Crystal; Symmetry; Case; Functional; Result
orthorhombic CdHg₂SSe₂; Cmc2₁; (100) facet, 6.4 Å film; vdW-DF2; calculated min. direct gap 1.268 eV
rhombohedral CCdN₂; R3̄m; (112̄0) facet, 5.3 Å film; GAM; electron affinity 2.80 eV
theta-Al₂O₃; -; Pb_Al center (4-fold site), 1 in 16; DFT (r2SCAN); "total magnetic moment per cell 1 μ_B; maximum site-projected spin moment 0.185 μ_B"
tetragonal Ag₄Zn₅; I4/mmm; (100) facet, 16.5 Å film; r2SCAN+SOC; electronic density of states near the Fermi level (within about 0.2 eV) 0.297 states/eV per atom